First-principles data

We ran DFT-r2SCAN on RbLiI2 (Pna21) and found that its ΔH_f is -1.53 eV atom⁻¹.